With r2SCAN + SOC, we obtain for SrZnAsF [P4/nmm] (remark: The undoped crystal's own electrons and holes change the coefficient by 10 μV/K or more up to 10¹⁸ per cm³ at 900 K, and the second set's often at heavier doping and lower temperature too. Those values hang on the gap, and on giving electrons and holes the same relaxation time. r2SCAN usually makes a gap too narrow. HSE06 gives these bands a gap of 1.42 eV) an undoped a-axis Seebeck coefficient at 600 K of -324 μV/K, an undoped a-axis Seebeck coefficient at 900 K of -191 μV/K, a thermoelectric power of the undoped crystal parallel to the c axis at 600 K of -857 μV/K and a thermoelectric power of the undoped crystal parallel to the c axis at 900 K of -578 μV/K.